Calculated properties

When the (100) surface of Sr2RhO5 in Pna21 is calculated with r2SCAN meta-GGA, the surface energy per unit area is 0.81 J/m2.
We ran r2SCAN meta-GGA on BiF6KTl(100) in Pc, #7 (remark: may be polar) and found that its surface energy per unit area is 0.84 J/m2.
When GdO4Ru(10-1) in Pc, #7 is calculated with r2SCAN meta-GGA (remark: may be polar), the surface energy per unit area is 1.20 J/m2.
We ran r2SCAN meta-GGA on the (0001) surface of Mn6PbSn in P-6m2 and found that its surface energy per unit area is 0.92 J/m2.
We ran r2SCAN meta-GGA on Sb3Zr4(611) in I-43d, #220 and found that its surface energy per unit area is 1.18 J/m2.
We ran r²SCAN+rVV10 on the (011) surface of sinhalite (AlBMgO4) and found that its surface energy per unit area is 1.77 J/m2.
We ran r2SCAN meta-GGA on As2BeCaMn(11-20) in P3m1, #156 and found that its surface energy per unit area is 0.78 J/m2.
We ran r2SCAN meta-GGA on the (103) surface of NaBa3Sc2InAs2O5 in I-4m2 (remark: may be polar) and found that its surface energy per unit area is 0.77 J/m2.
When MnMo3(211) in P4/mmm, #123 is calculated with r2SCAN meta-GGA, the surface energy per unit area is 2.92 J/m2.
When AgF30Fe9Ni(001) in P-1, #2 is calculated with r²SCAN+U (remark: may be polar), the surface energy per unit area is 0.58 J/m2.
We ran r²SCAN+rVV10 on Cd3In4Se9(20-1) in C2, #5 (remark: may be polar) and found that its surface energy per unit area is 0.66 J/m2.
We ran r²SCAN+rVV10 on arsenic triselenide(201) in C2/m, #12 and found that its surface energy per unit area is 0.22 J/m2.
We ran GGA-PBEsol on the (211) surface of Fe4Co3Ni in Im-3m and found that its surface energy per unit area is 2.75 J/m2.
When Au2Bi2CaCeEuO12Y(001) in P1, #1 is calculated with GGA-PBEsol, the surface energy per unit area is 0.74 J/m2.
We ran r²SCAN+rVV10 on GeHgSb2(101) in I-42d, #122 and found that its surface energy per unit area is 0.51 J/m2.
We ran r2SCAN meta-GGA on the (211) surface of Ca2Ru2O7 in Fd-3m and found that its surface energy per unit area is 1.49 J/m2.